Calculated properties

gaseous MoMe(CO)2⁺, triplet, cation of: dicarbonyl(methyl)molybdenum | r²SCAN-D4//ωB97X-D3(BJ) | electronic energy of the quintet relative to the triplet 0.54 eV
F-covered amorphous Al₂O₃ (7.2 F atoms/nm²), reaction Al* + 3 F* + HI(g) → Al vacancy + AlF2I(g) + HF(g) at a top Al atom (originally bonded to 2 O and 2 F), in-plane supercell area: 1.11 nm2 | HSE06-D3(BJ)//r²SCAN+rVV10 (remark: r2SCAN+rVV10 missed its lab check on which materials etch; one patch of a glass that a learned potential made; the surface is metastable, as it has a lower form) | overall reaction energy per atom removed 3.43 eV
gas-phase reaction CoO(OH)₂⁻ → CoO(OH)⁻ + OH | ωB97M-V//ωB97X-D3(BJ) (remark: not checked against measurements; unsure, as CCSD(T) disagrees) | dissociation energy at 0 K 2.92 eV
an O vacancy near the interface of HfO2/SiO2 on Si(001), 4.5 Å into the amorphous HfO2 from interface 2, the first interface of SiO2 with HfO2, at a site bonded to 3 Hf | HISS (remark: one site in one model; shallow levels aren't counted; a lower structure may be missing) | stable charge across the gap of Si 2 e
an isolated pair of neutral La and Os atoms, lowest electronic state found | scalar-relativistic r²SCAN | energy of the next electron configuration found above the lowest (0.4 Å apart) 0.46 eV | energy of the next electron configuration found above the lowest (0.45 Å apart) 0.70 eV | energy of the next electron configuration found above the lowest (0.5 Å apart) 0.70 eV | energy of the next electron configuration found above the lowest (0.6 Å apart) 0.69 eV | energy of the next electron configuration found above the lowest (0.7 Å apart) 0.36 eV | energy of the next electron configuration found above the lowest (0.8 Å apart) 0.12 eV
S at the Σ5 (310)[001] symmetric tilt grain boundary in fcc Rh, 1.09 solute atoms per nm² | RPBE (remark: the same calculation in r2SCAN missed its lab check) | segregation energy from its most stable site in bulk Rh (negative if bound) (most stable site) -1.65 eV
gas-phase reaction TiCp(NMe2)3 + HF → TiF(NMe2)3 + CpH | transition-state theory on ωB97M-V//PBE0-D3(BJ) (remark: not checked against measurements; the barrier from the reactants' complex may be much higher) | log10 of the rate per molecule in s⁻¹ under 100 Pa of the co-reactant (200 °C) -2.8 | log10 of the rate per molecule in s⁻¹ under 100 Pa of the co-reactant (300 °C) -1.9 | log10 of the rate per molecule in s⁻¹ under 100 Pa of the co-reactant (400 °C) -1.2
saddle point for the gas-phase IrCl₃ + Si₂H₆ → Ir(SiH₃)Cl₂ + SiH₃Cl silylation reaction, triplet channel | ωB97X-D3(BJ) | magnitude of the imaginary frequency 232 cm-1 | Ir-H distance (additional bond between the two reactants) 1.65 Å | Ir-H Mayer bond order (additional bond between the two reactants) 0.54 | total Hirshfeld charge on the first reactant's atoms -0.22 e | net spin population on the first reactant's atoms 1.34